38Ga<sub>2</sub>O<sub>3</sub>-45ZnO-17.1In<sub>2</sub>O<sub>3</sub> glass (mol%)
functional: DFT (r2SCAN)
remark: a learned potential made the glass
static dielectric constant: 13.4

67.1ZnO-17.6In<sub>2</sub>O<sub>3</sub>-15.3WO<sub>3</sub> glass (mol%)
functional: DFT (r2SCAN)
remark: a learned potential made the glass
static dielectric constant: 16.8

57MgO-31.3SiO<sub>2</sub>-11.7Al<sub>2</sub>O<sub>3</sub> glass (mol%)
functional: hybrid DFT (HSE06)
remark: a learned potential made the glass
calculated gap with tail states: 5.17 eV

93.6ZrO<sub>2</sub>-6.4Y<sub>2</sub>O<sub>3</sub> glass (mol%)
functional: r2SCAN+rVV10
remark: a learned potential made the glass
density: 5.618 g/cm³
Young's modulus: 145 GPa
mean coordination of the cations: 6.72
mean bond length: 2.162 Å
formation energy: -3.70 eV/atom

Hf<sub>0.75</sub>Sc<sub>0.25</sub>O<sub>1.659</sub>N<sub>0.144</sub> glass
functional: r2SCAN with HSE06's shift
remark: a learned potential made the glass
calculated Tauc gap: 4.26 eV
refractive index at 633 nm: 2.169

amorphous Si72B13Ba9Y6 oxide
functional: DFT (r2SCAN)
remark: a learned potential made the glass
static dielectric constant: 5.70

56SnO<sub>2</sub>-29.7ZnO-14.3In<sub>2</sub>O<sub>3</sub> glass (mol%)
functional: r2SCAN+rVV10
remark: a learned potential made the glass
density: 6.444 g/cm³
Young's modulus: 115 GPa
mean coordination of the cations: 5.37
mean bond length: 2.074 Å
formation energy: -1.73 eV/atom

amorphous Si59Ta30La11 oxide
functional: DFT (r2SCAN)
remark: a learned potential made the glass
formation energy: -3.006 eV/atom

amorphous In46Ga28Zn20Zr6 oxide
functional: r2SCAN+rVV10
remark: a learned potential made the glass
density: 6.091 g/cm³
Young's modulus: 105 GPa
mean coordination of the cations: 5.08
mean bond length: 2.061 Å
formation energy: -1.94 eV/atom

amorphous Fe48Co26Nb14Y12
functional: DFT (r2SCAN)
remark: a learned potential made the glass
density: 7.440 g/cm³
mean coordination: 12.3
mean bond length: 2.742 Å
formation energy: 0.0999 eV/atom

34.2Y<sub>2</sub>O<sub>3</sub>-65.8ZrO<sub>2</sub> glass (mol%)
functional: r2SCAN+rVV10
remark: a learned potential made the glass
density: 5.301 g/cm³
Young's modulus: 127 GPa
mean coordination of the cations: 6.35
mean bond length: 2.214 Å
formation energy: -3.76 eV/atom

55Ta<sub>2</sub>O<sub>5</sub>-45TiO<sub>2</sub> glass (mol%)
functional: r2SCAN with HSE06's shift
remark: a learned potential made the glass
calculated Tauc gap: 4.38 eV
refractive index at 633 nm: 2.199